Computed values

Within HSE06, N<sub>O</sub>–Sr<sub>La</sub> in hexagonal lanthanum oxide is found to have a net spin moment (charge +3) of 1 μB, a net spin moment (charge -1) of 1 μB and a net spin moment (charge -2) of 0 μB.
Within r²SCAN, the (100) monoclinic MgTi<sub>2</sub>O<sub>10</sub>P<sub>2</sub> surface [P2<sub>1</sub>/c] (terminated by a half-occupied layer of Mg, with O beneath) is found to have a filled surface states above valence top of 0.90 eV, an empty surface states below conduction bottom of 0.16 eV and a tensile surface stress averaged over directions of 0.8 N/m.